Calculated properties

Formula & Space group & Functional & Remark & Result \\
\hline
KEu(CO3)2 & C2/c & DFT (r2SCAN) & - & electron mass (along b) 9.3 m_e; electron mass (at 9° from the normal to the bc plane) 11 m_e; electron mass (at 9° from c) 40 m_e \\
Cr2NiPt9 & P4/mmm & DFT (r2SCAN) & - & log moment slope with log volume 0.85; hydrostatic bulk modulus 238 GPa \\
CaV2O6 (calcium metavanadate) & Pmn21, orthorhombic & DFT (r2SCAN) & - & quadrupole coupling size (V) 7.21 MHz; highest NQR line (V) 1.54 MHz \\
C2O3F6 & P-1, triclinic & DFT (r2SCAN) & - & r2SCAN gap without the coupling 5.49 eV \\
MgRu2Si & Fm-3m & DFT (r2SCAN) & - & permittivity at 633 nm (ε1) -2.4; permittivity at 633 nm (ε2) 3.5 \\
SnIn2Ag & P4/mmm, tetragonal & DFT (r2SCAN) & - & field gradient Vzz (Sn) 4.75 ×10²¹ V/m²; field gradient's asymmetry (Sn) 0.00 \\
Al2Ag4Sr3 & C2/m, monoclinic & DFT (r2SCAN) & - & interband ε2 (0.5 eV) 79; interband ε2 (0.75 eV) 55; interband ε2 (1 eV) 33; interband ε2 (1.25 eV) 24; interband ε2 (1.5 eV) 22; interband ε2 (2 eV) 14 \\
Ag4PdBa7 & Cm, monoclinic & DFT (r2SCAN) & - & shear modulus 7.3 GPa; Young's modulus 19.2 GPa; Poisson ratio 0.32; density 4.91 g/cm³; hydrostatic bulk modulus 18.2 GPa; universal anisotropy index 0.70 \\
AuBa4Si22 & Ama2, orthorhombic & DFT (r2SCAN) & - & states at the Fermi level 0.47 per eV per atom \\
BiGa3Pd4Sr2 & P-4m2, tetragonal & DFT (r2SCAN) & metallic, and in good metals electrons carry most of the heat & bulk over shear modulus 3.97; longitudinal sound speed 3.73 km/s; transverse sound speed 1.62 km/s; mean sound speed 1.83 km/s; Debye temperature 197 K; minimum lattice thermal conductivity 0.51 W/(m K) \\
AuPt2Ca3 & P4/mmm, tetragonal & DFT (r2SCAN) & - & width of hyperbolic range 0.00 eV; mean interband ε2 from 800 to 2500 nm 26 \\
GaNi3Y2Ge4 & P-4m2, tetragonal & DFT (r2SCAN) & - & nearest neighbours (Ni–Ge) 2.31 Å; nearest neighbours (Ga–Ge) 2.50 Å; nearest neighbours (Y–Ge) 3.06 Å \\